Simulation summary

[r2SCAN + T-matrix and Boltzmann transport] cubic boron arsenide, P replacing B, charge state 0, 1×10²⁰ defects per cm³ (remark: this method missed its lab check; rough, as its electronic state depends on the k-points): lattice thermal conductivity at 300 K (with only the defect's mass change) = 751 W/(m K), lattice thermal conductivity at 300 K (with only the defect's force-constant change) = 99.2 W/(m K)
[HSE06 (partly with r2SCAN force constants) + T-matrix and Boltzmann transport] 3C-SiC (F-43m), Ti on Si's site, neutral, 1e20 defects/cm³ (remark: the same calculation in r2SCAN missed its lab check; may not be converged in the phonon mesh; from a small supercell, whose images affect the defect strongly): lattice thermal conductivity at 300 K (with only the defect's mass change) = 385 W/(m K), lattice thermal conductivity at 300 K (with only the defect's force-constant change) = 355 W/(m K)
[r2SCAN + T-matrix and Boltzmann transport] bixbyite In2O3 (Ia-3), Ag on In's site, C2-symmetric In site, neutral, 1e20 defects/cm³ (remark: this method missed its lab check; the change in the bonds probably reaches beyond the atoms calculated): lattice thermal conductivity at 300 K (with only the defect's mass change) = 13.4 W/(m K), lattice thermal conductivity at 300 K (with only the defect's force-constant change) = 12.7 W/(m K)
[PBEsol (partly with r2SCAN force constants) + T-matrix and Boltzmann transport] alpha-alumina (R-3c), Sc replacing Al, charge state 0, 1×10²⁰ defects per cm³ (remark: the same calculation in r2SCAN missed its lab check): lattice thermal conductivity at 300 K (perpendicular to c) = 32.2 W/(m K), lattice thermal conductivity at 300 K (along c) = 31.9 W/(m K)
[PBEsol (partly with r2SCAN force constants) + T-matrix and Boltzmann transport] baddeleyite-type hafnium oxide, P replacing Hf, orientationally averaged, 1×10²⁰ cm⁻³ defects in the -1 charge state, P displaced from the lattice site on relaxation, without phonon–carrier scattering (remark: the same calculation in r2SCAN missed its lab check on dopants that give free carriers; the host's anharmonic force constants fit less well than usual): lattice thermal conductivity at 300 K (with only the defect's mass change) = 12.3 W/(m K)
[r2SCAN + T-matrix and Boltzmann transport] wurtzite aluminum nitride, Ge replacing Al, defect charge +1, conc. 1E20 cm-3, w/o free-carrier scattering, directional avg. (remark: this method missed its lab check on dopants that give free carriers; the defect's scattering is probably a little low): lattice thermal conductivity at 300 K (with only the defect's force-constant change) = 326 W/(m K)
[PBEsol (partly with r2SCAN force constants) + T-matrix and Boltzmann transport] MgO (Fm-3m), S on O's site, neutral, 1e20 defects/cm³ (remark: the same calculation in r2SCAN missed its lab check): lattice thermal conductivity at 300 K (free paths limited by boundaries to 20 nm) = 16.2 W/(m K), lattice thermal conductivity at 300 K (free paths limited by boundaries to 100 nm) = 25.2 W/(m K), lattice thermal conductivity at 300 K (free paths limited by boundaries to 1000 nm) = 34.0 W/(m K)
[PBEsol (partly with r2SCAN force constants) + T-matrix and Boltzmann transport] zinc-blende indium phosphide, Mo replacing In, q = +1, S = 2/2, without phonon–carrier scattering, n_def = 1×10²⁰ cm⁻³ (remark: the same calculation in r2SCAN missed its lab check on dopants that give free carriers; the defect's scattering is probably a little low; leaves out scattering by the defect's spin or reorientation): lattice thermal conductivity at 300 K (free paths limited by boundaries to 20 nm) = 3.68 W/(m K), lattice thermal conductivity at 300 K (free paths limited by boundaries to 100 nm) = 8.08 W/(m K), lattice thermal conductivity at 300 K (free paths limited by boundaries to 1000 nm) = 16.6 W/(m K)
[PBEsol (partly with r2SCAN force constants) + T-matrix and Boltzmann transport] cubic diamond (carbon), substitutional Mg impurity, q = +1, S = 3/2, without phonon–carrier scattering, n_def = 1×10²⁰ cm⁻³ (remark: the same calculation in r2SCAN missed its lab check on dopants that give free carriers; leaves out scattering by the defect's spin or reorientation; from a small supercell, whose images affect the defect strongly): lattice thermal conductivity at 300 K (free paths limited by boundaries to 20 nm) = 63.8 W/(m K), lattice thermal conductivity at 300 K (free paths limited by boundaries to 100 nm) = 173 W/(m K), lattice thermal conductivity at 300 K (free paths limited by boundaries to 1000 nm) = 338 W/(m K)
[PBEsol (partly with r2SCAN force constants) + T-matrix and Boltzmann transport] zinc-blende GeSi (F-43m), Zr replacing Si, ordered cell, q = 0, Zr relaxed off-site (remark: the same calculation in r2SCAN missed its lab check; from a small supercell, whose images affect the defect strongly; the real, disordered material conducts heat much less well): lattice thermal conductivity at 300 K (1e17 defects/cm³) = 108 W/(m K), lattice thermal conductivity at 300 K (1e18 defects/cm³) = 101 W/(m K), lattice thermal conductivity at 300 K (1e19 defects/cm³) = 72.5 W/(m K), lattice thermal conductivity at 300 K (1e20 defects/cm³) = 32.8 W/(m K), lattice thermal conductivity at 300 K (1e21 defects/cm³) = 11.5 W/(m K)
[PBEsol (partly with r2SCAN force constants) + T-matrix and Boltzmann transport] BN (F-43m), Sb on B's site, neutral (remark: the same calculation in r2SCAN missed its lab check; from a small supercell, whose images affect the defect strongly): lattice thermal conductivity at 300 K (1e17 defects/cm³) = 860 W/(m K), lattice thermal conductivity at 300 K (1e18 defects/cm³) = 807 W/(m K), lattice thermal conductivity at 300 K (1e19 defects/cm³) = 585 W/(m K), lattice thermal conductivity at 300 K (1e20 defects/cm³) = 223 W/(m K)
[HSE06 (partly with r2SCAN force constants) + T-matrix and Boltzmann transport] zinc-blende boron phosphide (F-43m), Si replacing B, q = +1, no scattering by free electrons or holes (remark: the same calculation in r2SCAN missed its lab check on dopants that give free carriers): lattice thermal conductivity at 300 K (1e17 defects/cm³) = 535 W/(m K), lattice thermal conductivity at 300 K (1e18 defects/cm³) = 526 W/(m K), lattice thermal conductivity at 300 K (1e19 defects/cm³) = 469 W/(m K), lattice thermal conductivity at 300 K (1e20 defects/cm³) = 309 W/(m K), lattice thermal conductivity at 300 K (1e21 defects/cm³) = 142 W/(m K)
[PBEsol (partly with r2SCAN force constants) + T-matrix and Boltzmann transport] ZnInGaO4 (R3m), F on O's site, ordered model, (1 Ga + 3 Zn)-coordinated O site, charge +1, no free-carrier scattering, 1e20 defects/cm³ (remark: the same calculation in r2SCAN missed its lab check on dopants that give free carriers; the defect's scattering is probably a little low; the real, disordered material conducts heat much less well): lattice thermal conductivity at 300 K (perpendicular to c) = 22.2 W/(m K), lattice thermal conductivity at 300 K (along c) = 16.2 W/(m K)
[r2SCAN + T-matrix and Boltzmann transport] bromellite (beryllium oxide), Ge replacing Be, direction-averaged value for charge-neutral defects (remark: this method missed its lab check): lattice thermal conductivity at 300 K (1e17 defects/cm³) = 352 W/(m K), lattice thermal conductivity at 300 K (1e18 defects/cm³) = 342 W/(m K), lattice thermal conductivity at 300 K (1e19 defects/cm³) = 281 W/(m K), lattice thermal conductivity at 300 K (1e20 defects/cm³) = 119 W/(m K), lattice thermal conductivity at 300 K (1e21 defects/cm³) = 25.6 W/(m K)
[r2SCAN + T-matrix and Boltzmann transport] w-indium nitride, Ga replacing In, neutral defects, 1 × 10²⁰ cm⁻³, directionally averaged (remark: this method missed its lab check): lattice thermal conductivity at 300 K (free paths limited by boundaries to 20 nm) = 10.6 W/(m K), lattice thermal conductivity at 300 K (free paths limited by boundaries to 100 nm) = 24.4 W/(m K), lattice thermal conductivity at 300 K (free paths limited by boundaries to 1000 nm) = 48.4 W/(m K)
[PBEsol (partly with r2SCAN force constants) + T-matrix and Boltzmann transport] zinc-blende aluminum arsenide, C replacing Al, charge state q = 0, spin S = 1/2, defect density 1×10²⁰ cm⁻³ (remark: the same calculation in r2SCAN missed its lab check; leaves out scattering by the defect's spin or reorientation; the change in the bonds probably reaches beyond the atoms calculated; from a small supercell, whose images affect the defect strongly): lattice thermal conductivity at 300 K (free paths limited by boundaries to 20 nm) = 6.64 W/(m K), lattice thermal conductivity at 300 K (free paths limited by boundaries to 100 nm) = 14.8 W/(m K), lattice thermal conductivity at 300 K (free paths limited by boundaries to 1000 nm) = 29.8 W/(m K)
[r2SCAN + T-matrix and Boltzmann transport] cubic gallium antimonide, B replacing Sb, defect charge -2, concentration 1e20 cm⁻³, carrier-phonon scattering not included (remark: this method missed its lab check on dopants that give free carriers; the defect's scattering is probably a little low): lattice thermal conductivity at 300 K (with only the defect's force-constant change) = 27.2 W/(m K)
[r2SCAN + T-matrix and Boltzmann transport] alpha-germanium, Al at an interstitial site, defect charge +1, concentration 1e20 cm⁻³, carrier-phonon scattering not included (remark: this method missed its lab check on dopants that give free carriers): lattice thermal conductivity at 300 K (free paths limited by boundaries to 20 nm) = 6.32 W/(m K), lattice thermal conductivity at 300 K (free paths limited by boundaries to 100 nm) = 12.0 W/(m K), lattice thermal conductivity at 300 K (free paths limited by boundaries to 1000 nm) = 21.4 W/(m K)
[PBEsol (partly with r2SCAN force constants) + T-matrix and Boltzmann transport] diamond cubic silicon, substitutional Se impurity, q = +1, 1 unpaired spin, defect density 1e20 cm⁻³, without phonon-carrier scattering (remark: the same calculation in r2SCAN missed its lab check on dopants that give free carriers; leaves out scattering by the defect's spin or reorientation; from a small supercell, whose images affect the defect strongly): lattice thermal conductivity at 300 K (free paths limited by boundaries to 20 nm) = 11.5 W/(m K), lattice thermal conductivity at 300 K (free paths limited by boundaries to 100 nm) = 20.2 W/(m K), lattice thermal conductivity at 300 K (free paths limited by boundaries to 1000 nm) = 31.6 W/(m K)
[r2SCAN + T-matrix and Boltzmann transport] beta-silicon nitride, Cr replacing Si, neutral charge state, spin moment 2 μ_B, defect density 1×10²⁰ cm⁻³, orientationally averaged (remark: this method missed its lab check; leaves out scattering by the defect's spin or reorientation; this method makes the pure crystal's conductivity far too high): lattice thermal conductivity at 300 K (free paths limited by boundaries to 20 nm) = 18.6 W/(m K), lattice thermal conductivity at 300 K (free paths limited by boundaries to 100 nm) = 36.8 W/(m K), lattice thermal conductivity at 300 K (free paths limited by boundaries to 1000 nm) = 67.3 W/(m K)
[r2SCAN + T-matrix and Boltzmann transport] beta-Ga2O3 (C2/m), P on O's site, threefold (two tetrahedral Ga neighbors) O site, charge +1, P relaxed off the site, no free-carrier scattering, 1e20 defects/cm³, axes b < c < a (remark: this method missed its lab check on dopants that give free carriers; the defect's scattering is probably a little low): lattice thermal conductivity at 300 K (along a) = 11.8 W/(m K), lattice thermal conductivity at 300 K (along b) = 17.7 W/(m K), lattice thermal conductivity at 300 K (perpendicular to a and b) = 15.2 W/(m K)
[HSE06 (partly with r2SCAN force constants) + T-matrix and Boltzmann transport] zinc-blende gallium arsenide (F-43m), Al at an interstitial site, defect charge +3, concentration 1e20 cm⁻³, carrier-phonon scattering not included (remark: the same calculation in r2SCAN missed its lab check on dopants that give free carriers; the defect's scattering is probably a little low): lattice thermal conductivity at 300 K (with only the defect's force-constant change, as if it had no mass) = 28.2 W/(m K)
[PBEsol (partly with r2SCAN force constants) + T-matrix and Boltzmann transport] rutile tin dioxide, Sc replacing Sn, defect charge -1, conc. 1E20 cm-3, w/o free-carrier scattering, directional avg. (remark: the same calculation in r2SCAN missed its lab check on dopants that give free carriers): lattice thermal conductivity at 300 K (with only the defect's mass change) = 34.3 W/(m K)